With HSE03, we obtain for InGa3BBi5 in R3m a DOS within ~0.2 eV of EF of 0.101 states/eV per atom.
Calculations on Ni2AuTa in I4/mmm with DFT-PBEsol yield a min. optical phonon freq. at Γ (imag. as negative) of 105.8 cm^-1.